K4PtPd (space group R-3m), (11-20) surface, 10.7 Å film; vdW-DF; VBM depth below vacuum: 2.42 eV
Mg4S2SeTe(11-20) surface (space group P3m1, No. 156), 10.5 Å film; DFT (PBE); VBM depth below vacuum: 5.65 eV
AlGa3N4(11-20) surface (space group P3m1, No. 156), 6.3 Å film; AM05; VBM depth below vacuum: 5.78 eV
NaAlSi (space group P4/nmm), (100) surface, 4.1 Å film; PBE+D3(BJ); VBM depth below vacuum: 3.39 eV
zinc-blende gallium phosphide(110) surface (space group F-43m, No. 216), 9.6 Å film; PBE+D3; VBM depth below vacuum: 5.31 eV [experiment: ionisation energy 5.98 eV (single crystal, (110) face, 1x1 surface)]
magnesium tin nitride(11-20) surface (space group P3m1, No. 156), 3.4 Å film; LAK; VBM depth below vacuum: 5.77 eV
1T-SnSe2 (space group P-3m1), sheet, 5 layers; HSEsol; VBM depth below vacuum: 6.40 eV
GeSi2(010) surface (space group Imm2, No. 44), 17.7 Å film, hydrogen-capped; PBE+rVV10L; VBM depth below vacuum: 4.54 eV
AlGaSb2(11-20) surface (space group R3m, No. 160), 6.6 Å film; RPBE; VBM depth below vacuum: 4.68 eV
GaB2As3(100) surface (space group Imm2, No. 44), 7.2 Å film; PBE0@PBE; VBM depth below vacuum: 5.78 eV
Ga2AsBi(11-20) surface (space group R3m, No. 160), 8.5 Å film; vdW-DF-cx; VBM depth below vacuum: 4.32 eV
Pb2MgSeTe2 (space group I4mm), (110) surface, 12.6 Å film; HSE06@PBE; VBM depth below vacuum: 4.69 eV